First-principles data

r²SCAN gives TlVBr6 [F-43m, no. 216] a formation energy per atom of -0.94 eV atom⁻¹.